Compound  Space group  Functional  Result
Cu2MgSe2  Pnnm  r2SCAN meta-GGA  gap slope with pressure 60.9 meV/GPa; calculated gap slope with log volume -4.63 eV; calculated least direct gap slope with log volume -4.63 eV; hydrostatic bulk modulus 76.1 GPa
BaVF6  C2/m  r2SCAN+U  gap slope with pressure -8.5 meV/GPa; calculated gap slope with log volume 0.50 eV; calculated least direct gap slope with log volume 0.25 eV; log moment slope with log volume 0.05; hydrostatic bulk modulus 59.1 GPa